First-principles data

GaP, sulfur–vacancy complex (S$_{\mathrm{P}}$–V$_{\mathrm{Ga}}$), charge -1, spin 1/2, about Cs symmetry, nucleus: P with 4 Ga at 2.36 to 2.38 Å, 3.95 Å from the atom with the most spin, mean of 2 alike | r2SCAN on HSE06 geometries (remark: the isotropic part lacks core polarization) | ³¹P Fermi contact hyperfine constant 21.5 MHz | axial hyperfine parameter b of phosphorus-31 (with A∥ = a + 2b) 9.63 MHz